a-InGaZnO₄ model prepared by cooling at 3 K/ps, Ga atom (bonded to 4 O at 1.79 to 1.88 Å), defect-free, quenched sample 8 by r2SCAN meta-GGA (remark: such values missed their lab check; a learned potential made the glass; the sign means little, as η is near 1) => quadrupole coupling C_Q of ⁷¹Ga 23.6 MHz, field-gradient asymmetry η 0.99